wolframite InTaO4, substitutional Ge on the In site, 1 in 4 by PBEsol+U (remark: doubtful: the moment doesn't fit the electron count, so bands are partly filled on this k-mesh) => calculated widest gap near the Fermi level 2.209 eV, calculated gap between filled and empty levels 0.000 eV
ordered Sn0.75Ge0.25Te0.125Se0.875 (space group No. 139) by r2SCAN => volume 27 Å³/atom
PdAu2Sn4 (space group C2/m), (010) surface, 6.3 Å film by HSE06 (remark: doubtful: it includes the strain energy of another functional's geometry) => surface energy 0.8 J/m2
Fe5Co3B4 (space group No. 8), substitutional Ni on the Fe site (site 4 of 5), 1 in 15 by r2SCAN => density of states within about 0.4 eV of the Fermi level 0.499 states/eV per atom, spin polarisation near the Fermi level -50.77 %, net spin moment of the cell 45.26 μB, largest spin moment on one atom 2.657 μB
SnGe2STe2 (space group No. 156), substitutional Al on the Ge site (next to 3 S and 3 Te), 1 in 8 by HSE06 => calculated widest gap near the Fermi level 0.664 eV, calculated gap between filled and empty levels 0.000 eV
ordered Ba0.5Sr1.5Zn (110) (space group No. 99), 11.1 Å film by r²SCAN+SOC (remark: doubtful: it includes the strain energy of another functional's geometry) => surface energy 0.5 J/m2
Ca2Fe2Ge2N (010) (space group No. 12), 5.9 Å film by HSE06 => calculated band gap 0.0 eV
SrPdSb (100) (space group No. 109), 11.2 Å film by r²SCAN+SOC (remark: doubtful: it includes the strain energy of another functional's geometry) => surface energy 0.9 J/m2